We ran DSH+SOC on the point defect Te(S) (site 1 of 2) in Pb₅S₃Se₂ [Fmmm] (substituted fraction x = 1/9) and found that its theoretical largest energy gap near the Fermi level is 0.208 eV and its theoretical electronic gap between occupied and empty levels is 0.208 eV.